Computed values

* cubic potassium hexafluorogermanate, (110) slab, film 5.8 angstroms in thickness: r²SCAN+D3(BJ) electron affinity 1.56 eV
* hcp Co (P63/mmc): PBEsol density of states within about 0.4 eV of the Fermi level 0.989 states/eV per atom, spin polarisation near the Fermi level -45.50 %, largest spin moment on one atom 1.639 μB [experimental value: ordered moment = 1.72 μB (for Co, 0 K, neutron diffraction)]
* monoclinic BiS3Sb (C2/m), freestanding sheet, number of layers: 2: r²SCAN+D3(BJ) ionization potential 6.06 eV
* C15 Cr2Nb (Fd-3m), Hf incorporated on the Cr sublattice, 25% Hf doping: v2-sregTM density of states within about 0.4 eV of the Fermi level 0.782 states/eV per atom
* triclinic Hf2Mo3N6Ti (P1): r2SCAN lattice constant a 5.067 Å, lattice constant b 5.067 Å, lattice constant c 6.403 Å
* trigonal Ca2SrTe3 (P-3m1), (10-10) slab, film 11.8 angstroms in thickness: GAM ionization potential 3.64 eV
* hexagonal ZIS (P-3m1), Hg incorporated on the In sublattice (6-fold site), 1 of 12 replaced: LDA (remark: doubtful: the moment doesn't fit the electron count, so bands are partly filled on this k-mesh) net spin moment of the cell 0.674 μB, largest spin moment on one atom 0.133 μB
* ZrSn3S8 (P3m1): r²SCAN+rVV10 (remark: doubtful: it includes the strain energy of another functional's geometry) energy of formation -0.90 eV per atom
* A15 PdV3, As incorporated on the vanadium sublattice, 1 of 24 replaced: r2SCAN substitution energy -0.42 eV
* tetragonal CoGeMg (P4/nmm), (100) slab, film 17.3 angstroms in thickness: HSE06 calculated band gap 0.00 eV
* tetragonal Ba3O9Ta2Zr (P4/mmm), N incorporated on the O sublattice (site 2 of 4), 1 of 18 replaced: MS-PBEl density of states within about 0.4 eV of the Fermi level 0.185 states/eV per atom
* tetragonal Nb6PtW (I4/mmm), neutral Nb vacancy (14-fold site), 32-site supercell: r2SCAN density of states within about 0.4 eV of the Fermi level 0.852 states/eV per atom
* hexagonal Al3InTe4 (P6_3mc), As incorporated on the Te sublattice (site 1 of 4), 1 of 24 replaced: HSE06+D3(BJ) (remark: doubtful: it includes the strain energy of another functional's geometry) substitution energy 0.98 eV
* VPdTe4 (Cm), sheet, 2 layers: MS0 (remark: doubtful) work function 4.74 eV
* LaNiGa3 (I4mm), Y substituting for La, 1 in 5: HSE06 density of states within about 0.4 eV of the Fermi level 0.362 states/eV per atom
* monoclinic AlGaIn2P4 (Pc), neutral antisite In on the P sublattice (next to 1 Al, 2 Ga and 1 In), pure-element reservoirs, 32-atom supercell: HSE06 defect formation energy 3.09 eV